Crystal; Space group; System; Theory; Remark; Result; lab value
ZrHfCo4Si2Ge2; Amm2; -; MACE-MPA-0 (machine-learned potential); -; bulk modulus K 172 GPa; -
FeCo; -; (110)-cut slab, roughly 10 angstroms thick; r²SCAN; doubtful; near-E_F spin polarization -34.96 %; -
β-PtI2(010) surface; -; 12.8 Å thick film; PBE; -; E_vac − E_CBM 5.00 eV; -
Mg4Te3S; Pm-3m; -; PET-OMAD-S (machine-learned potential); -; formation energy from the elements -0.91 eV/atom; -
zinc-blende CdTe; -; Ag substituting for Cd, sublattice concentration 1/16; PBEsol; -; "length of lattice vector a 6.477 Å; average distance from the dopant site to its 4 nearest neighbors 2.731 Å; per-atom volume change ΔV/V_0 -0.930 %"; -
HfTi2CN2; P-3m1; -; PBE; -; density of electronic states g(E) within roughly 0.4 eV on either side of the Fermi level 0.315 states/eV per atom; -
ferroelectric orthorhombic HfO2(100) surface; -; 5.2 Å thick film; HSE06@PBE; -; E_vac − E_CBM 2.68 eV; HfO2 (phase not stated): electron affinity 2.5 eV
Ta2CrSi6; C222; (001) surface, 6.5 Å film; PBEsol; doubtful; specific surface energy 2.47 J/m2; -
TaSiC2(11-20) surface; R3m; 9.6 Å thick film; r²SCAN; -; WF 3.98 eV; -
WTiO4; Pc; -; r²SCAN; -; "density 8.109 g/cm³; average distance from each atom to its closest neighbor 2.002 Å; length of lattice vector a 4.918 Å; b-axis lattice constant 4.883 Å; unit-cell edge length c 5.165 Å; β (conventional cell) 102.5 degrees"; -
Zn2GeO4(110) surface; I-42d; 7.6 Å thick film; HSE06@PBE; -; ionization potential (IP) 8.91 eV; -
WMo; P21/m; (001) surface, 20.5 Å film; r²SCAN; doubtful: it includes the strain energy of another functional's geometry; specific surface energy 3.67 J/m2; -
Mo3S4Se2; Cm; isolated sheet, 1-layer-thick film; r2SCAN+D3(BJ)-ATM; doubtful: it includes the strain energy of another functional's geometry; formation energy from the elements -0.90 eV/atom; -
Al2CS(11-20) surface; R3m; 8.5 Å thick film; PBE; -; density of electronic states g(E) within roughly 0.2 eV on either side of the Fermi level 0.257 states/eV per atom; -
CuAu-type PtNi(110) surface; -; 3.8 Å thick film; SevenNet-l3i5 (machine-learned potential); -; specific surface energy 1.73 J/m2; -
Hf2CN; C2; Se substituting for C (site 3 of 3), 1 in 9; PBE; -; "length of lattice vector a 5.686 Å; b-axis lattice constant 9.858 Å; unit-cell edge length c 5.682 Å; average distance from the dopant site to its 6 nearest neighbors 2.529 Å; per-atom volume change ΔV/V_0 3.285 %"; -
InSc3N4; I4/mmm; neutral Sc-on-In antisite, 32-atom supercell, elemental reference states; MACE-MPA-0+D3(BJ) (machine-learned potential); -; formation energy -4.73 eV; -
GaInS3; R3c; -; PBE; -; "isotropic aggregate V_S 1.959 km s⁻¹; Debye temperature from elastic constants 239.6 K"; -
VTi2CN2; P-3m1; -; PBE; doubtful; density of electronic states g(E) within roughly 0.2 eV on either side of the Fermi level 0.471 states/eV per atom; -
Co2NiS4; Fd-3m; -; r²SCAN; -; density of electronic states g(E) within roughly 0.4 eV on either side of the Fermi level 0.531 states/eV per atom; -
hexagonal diamond Si; P63/mmc; neutral Si interstitial, 36-atom cell, from the pure elements; PET-OMat-S (machine-learned potential); -; formation energy 3.10 eV; -
SnZrS4; C2/m; -; PBE+D3(BJ); -; average interlayer spacing 5.748 Å; -
W2VSi3Ge3; Cm; -; MACE-MPA-0 (machine-learned potential); -; bulk modulus K 180 GPa; -
Ac4O4BrCl3; I4mm; -; PBEsol; -; volume 21.2 Å3/atom; -
Al2AsBi(11-20) surface; P3m1; 6.4 Å thick film; B3LYP; -; computed min. direct gap 1.622 eV; -
V3NbTa2N6; P-6; -; PET-OMat-S (machine-learned potential); -; formation energy from the elements -1.08 eV/atom; -
spinel Al2CdO4; Fd-3m; Zn substituting for Cd, sublattice concentration 1/8; PBEsol; -; "computed max. energy gap near E_F 2.691 eV; computed energy gap between occupied and unoccupied states 2.691 eV"; -
GaGeTe; R-3m; sheet, 2 layers; LDA; -; ionization potential (IP) 4.69 eV; -
Al3As2Sb; Imm2; Sn substituting for Sb, sublattice concentration 1/5; PBEsol; -; "length of lattice vector a 4.057 Å; b-axis lattice constant 12.44 Å; unit-cell edge length c 5.915 Å; average distance from the dopant site to its 4 nearest neighbors 2.632 Å; per-atom volume change ΔV/V_0 0.015 %"; -
SnPbS2; Amm2; neutral S-on-Pb antisite, 24-atom supercell, elemental reference states; LDA; doubtful: it includes the strain energy of another functional's geometry; formation energy 2.42 eV; -
Na2Te; Fm-3m; (110) surface, 7.8 Å film; LDA; doubtful: it includes the strain energy of another functional's geometry; specific surface energy 0.33 J/m2; -
Pt2Pd3; C2/m; (100) surface, 4.0 Å film; PBE; -; WF 5.11 eV; -